Simulation summary

* Zr2Ni4GaAl [No. 164]: r²SCAN average partial charge on zirconium by Bader partitioning 1.65 e, average partial charge on nickel by Bader partitioning -1.22 e, average partial charge on gallium by Bader partitioning -0.01 e, average partial charge on aluminum by Bader partitioning 1.59 e
* Mg3IrZn2 [No. 10]: r²SCAN principal component of the electric field gradient at the zinc site 1.30 ×10²¹ V/m², (Vxx − Vyy)/Vzz at the Zn site 0.43, absolute value of the nuclear quadrupole coupling constant of zinc 3.83 MHz, highest-frequency Zn NQR line 1.11 MHz
* Ni2Se3 [P-31c]: r²SCAN average partial charge on nickel by Bader partitioning 0.52 e, average partial charge on selenium by Bader partitioning -0.34 e
* high-pressure CsB5O8: r²SCAN + SOC valence-band spin splitting Δv 0.00 meV, linear-in-k valence-band spin-splitting parameter 0.00 eV Å, conduction-band spin splitting Δc 0.00 meV, CB spin-splitting coefficient α 0.00 eV Å
* RbGeI3 [P212121]: HSE06 theoretical Eg 2.8 eV
* MnAl2WO8 [Cmmm]: r²SCAN+U size of the spin moment per manganese atom with spin-orbit interaction included 2.57 μB
* Ba3In2P4 [No. 15]: r²SCAN+rVV10 shifted to the HSE06 gap refractive index (589 nm, 35° from c) 3.34, principal refractive index at 589 nm (35° from a) 3.52, index of refraction for b-polarized light (589 nm) 3.83
* K2BaPaTe4 [No. 10]: r²SCAN+rVV10 conduction-band density-of-states effective mass 14 m0, Nc at 300 K 1.3e+21 per cm³, ΔE to next CB (same spin) 0.00 eV, density of states effective mass of holes 14 m0, VB effective density of states at 300 K 1.3e+21 per cm³, VB1–VB2 splitting in the spin channel of the VBM 0.70 eV
* TlHgIrF6 [No. 163]: r²SCAN basal-plane hole effective mass 7.0 m0, hole eff. mass (c direction) 8.6 m0
* Sc5HfAs6 [No. 12]: r²SCAN bare intraband plasma frequency ħω_p 3.57 eV, lowest unscreened intraband plasma energy over electric-field directions 3.51 eV, position of the lowest plasmon resonance 17.66 eV, αs (opaque sample) 59 %, T_vis of a 10 nm film 31 %, bandwidth of hyperbolic dispersion 0.00 eV
* Na2AgZnF8 [P-1]: r²SCAN conduction-band density-of-states effective mass 22 m0, Nc at 300 K 2.7e+21 per cm³, ΔE to next CB (same spin) 0.87 eV, hole effective mass 6.6 m0, density of states effective mass of holes 11 m0, VB effective density of states at 300 K 9.7e+20 per cm³
* HfTa2Mo [No. 71]: r²SCAN resistivity × MFP, worst axis 11.0 ×10⁻¹⁶ Ω m²